Task: estimate the r2SCAN meta-GGA result for a Pb(Ga) center (site 2 of 2) in ordered Ga0.5Al0.5BN2 (P3m1) (x_Pb = 12.5%).
Answer: net magnetic moment of the simulation cell (spin only) 1 Bohr magnetons and highest spin magnetic moment among all atomic sites 0.304 Bohr magnetons

Task: estimate the r2SCAN meta-GGA result for a neutral Au(Sc) center (8-fold site) in Au1 Pt2 Sc3 (P4/mmm) (24-atom supercell).
Answer: mean outward displacement of first-shell atoms from the defect site 0.109 Å and maximum host-atom displacement 0.223 Å